r2SCAN on HSE06 geometries predicts that the V_C–Sc_Si pair in 4H-SiC (4H polytype, charge -2, spin 1/2, on the hexagonal site of C and the quasi-cubic site of Si, about Cs symmetry, nucleus: Sc with 4 C at 2.18 to 2.95 Å, part of the defect and with the most spin) (remark: not checked against measurements) has an e²qQ/h of ⁴⁵Sc of -0.59 MHz.
PBEsol on HSE06 geometries gives the Si_Hf–Sc_Hf pair in ordered Hf0.5Zr0.5O2 in Pc (polar orthorhombic phase, Hf and Zr in alternate (001) planes, charge 0, spin 1/2, about C1 symmetry, nucleus: Sc with 7 O at 2.04 to 2.80 Å, part of the defect, 2.8 Å from the atom with the most spin) (remark: not checked against measurements; a lower, rearranged state exists) an e²qQ/h of ⁴⁵Sc of -19.1 MHz.
DD-PBE0 on HSE06 geometries predicts that Sc on Ga's site next to interstitial F in wurtzite GaN in P63mc (charge 0, spin 1/2, about Cs symmetry, nucleus: Sc with 1 F at 1.94 Å and 4 N at 2.04 to 2.46 Å, part of the defect, 3.12 Å from the atom with the most spin) (remark: not checked against measurements; this charge is never the stable one) has an e²qQ/h of ⁴⁵Sc of -51.4 MHz.